At the r2SCAN level, B₇Gd₂Ir₁₁ (space group Pm, monoclinic) shows a formation energy from the elements of -0.49 eV/atom.
At the r²SCAN+U level, NiO₄PRb (space group Pna2₁, orthorhombic) shows a V/N of 14.9 Å3/atom.
According to r2SCAN, BeCO₃ (space group Fddd, orthorhombic) has a formation energy from the elements of -1.98 eV/atom. Measurements on BeCO3 (phase not stated) find a formation enthalpy of -245 kcal/mol, or -2.12 eV/atom (298.15 K).
According to r2SCAN, I₂La₂Sb (space group P3̄m1, trigonal) has a V/N of 41.0 Å3/atom.
At the PBEsol level, F₆FeKRb₂ (space group P2₁/c, monoclinic) shows a mass per unit volume of 3.64 g cm⁻³.
According to r2SCAN, Co₃P₂Re (space group Pmn2₁, orthorhombic) has a maximum on-site magnetic moment of 1.60 μ_B, a saturation magnetic polarisation Js of 0.00 T, a magnitude of the spin polarisation of the Fermi-level density of states of 0.0 % and an energy change from FM to the most stable non-FM ordering of -12.2 meV per magnetic atom.
At the r²SCAN, under hydrostatic pressure level, TlLuF6 (space group P-6) shows a bulk modulus from hydrostatic compression of 79 GPa.
At the r2SCAN level, NiS₆V₃ (space group P1, triclinic) shows a mass per unit volume of 4.01 g cm⁻³, a formation energy ΔEcp relative to the most competing phases of 32 meV per atom, an atomization energy per atom of 4.65 eV/atom and an electronic density of states at the Fermi level N(EF) of 0.10 per eV per atom.
At the PBE level, BH₄Na (space group R3̄m, rhombohedral) shows a total magnetic moment per atom of 0.00 μB per atom.
According to r²SCANh, OSeSrZn (space group P6₃mc, hexagonal) has a calculated electronic band gap of 3.27 eV.
At the r²SCAN+rVV10 level, I₇Nb₂ (space group C2, monoclinic) shows a calculated electronic band gap of 0.29 eV.
According to r²SCAN+U, AgKO₆V₂ (space group C2/c, monoclinic) has a V/N of 15.1 Å3/atom.
At the HSE06 level, BaBiHfKO₆ (space group F4̄3m, cubic) shows a calculated lowest direct bandgap of 3.02 eV.
At the r²SCAN+U level, gamma-Fe2SiO4 (space group Fd-3m) shows a calculated electronic band gap of 2.61 eV.
At the r²SCANh level, BaO₆Pb₂Te (space group C2/m, monoclinic) shows a calculated lowest direct bandgap of 3.97 eV.
According to r²SCAN+rVV10, KO₄Tl₂V (space group P1̄, triclinic) has a V/N of 19.1 Å3/atom.